Computed values

| Compound | System | Theory | Remark | ⁶⁷Zn quadrupole coupling constant (C_Q) [MHz] |
|---|---|---|---|---|
| low-density non-crystalline InGaZnO4 (mass density 4.75 g/cm³) | Zn atom (bonded to 4 O; 3.02 Å from the defect) at an O vacancy (charge 0; the missing O was bonded to 1 In and 3 Zn; nearest metals Zn at 1.6 Å, In at 1.6 Å, Zn at 2.3 Å, Zn at 3.0 Å and Zn at 3.1 Å) | HSE06 on r²SCAN geometries | such values missed their lab check; a learned potential made the glass; includes a lasting rearrangement of the glass | -28.3 |